{"compound": "CsYSnCl6", "space_group": "P312", "system": "(11-20) surface, 7.2 Å film", "method": "r²SCAN", "electron affinity [eV]": 2.58}
{"compound": "Cs3IrO4", "space_group": "I4/mmm", "system": "N substituting for O, 1 in 16", "method": "GGA-PBEsol", "net spin moment of the cell [μB]": 5, "largest spin moment on one atom [μB]": 0.742}